Calculated properties

Task: estimate the PBEsol (partly with r2SCAN force constants) + T-matrix and Boltzmann transport result for Co replacing Al in aluminium nitride (charge state +2, free-carrier scattering neglected, defect concentration 1 × 10²⁰ cm⁻³, directionally averaged) (remark: the same calculation in r2SCAN missed its lab check on dopants that give free carriers; the defect's scattering is probably a little low; from a small supercell, whose images affect the defect strongly).
Answer: suppression of the phonon thermal conductivity at 300 K 49 % and excess thermal resistivity at 300 K 3.1 m K/kW

Task: estimate the PBEsol (partly with r2SCAN force constants) + T-matrix and Boltzmann transport result for an interstitial Al atom in c-boron nitride (charge +1, defect conc. 1E20 cm-3, w/o free-carrier scattering) (remark: the same calculation in r2SCAN missed its lab check on dopants that give free carriers; the defect's scattering is probably a little low; from a small supercell, whose images affect the defect strongly).
Answer: suppression of the phonon thermal conductivity at 300 K 75 % and excess thermal resistivity at 300 K 3.4 m K/kW

Task: estimate the PBEsol (partly with r2SCAN force constants) + T-matrix and Boltzmann transport result for an interstitial Ni atom in beta-gallia [C2/m] (charge state +2, 2 unpaired electrons, free-carrier scattering neglected, defect concentration 1 × 10²⁰ cm⁻³, directionally averaged) (remark: the same calculation in r2SCAN missed its lab check on dopants that give free carriers; the defect's scattering is probably a little low; leaves out scattering by the defect's spin or reorientation; probably a little high, from the phonon mesh).
Answer: suppression of the phonon thermal conductivity at 300 K 25 % and excess thermal resistivity at 300 K 19 m K/kW